formula & case & theory & remark & Maxwellian electron-impact ionization rate coefficient at T$_{e}$ = 2 eV [m³/s] & Maxwellian electron-impact ionization rate coefficient at T$_{e}$ = 3 eV [m³/s] & Maxwellian electron-impact ionization rate coefficient at T$_{e}$ = 5 eV [m³/s] & Maxwellian electron-impact ionization rate coefficient at T$_{e}$ = 10 eV [m³/s] \\
\hline
gaseous W(CO)(N2) & name: carbonyl(dinitrogen)tungsten & binary-encounter-Bethe (BEB) theory on G0W0 levels//ωB97X-D3(BJ) & not checked against measurements; a ground state's spin is unsure & 1.9e-15 & 8.7e-15 & 3.5e-14 & 1.3e-13 \\
gaseous Nb(SH)3 & name: tris(sulfanyl)niobium & binary-encounter-Bethe (BEB) theory on G0W0 levels//ωB97X-D3(BJ) & not checked against measurements & 1e-15 & 6.9e-15 & 3.7e-14 & 1.6e-13 \\